When complex of one oxygen vacancy and 2 hydrogen atoms near the a-HfO2/a-SiO2 interface (5.5 Å into the amorphous SiO2 from interface 1) is calculated with TASK (remark: one site in one model; one charge is only metastable; the same calculation in HSE06 missed its lab check), the transition level above valence band of amorphous HfO2 (+1/0) is -0.26 eV.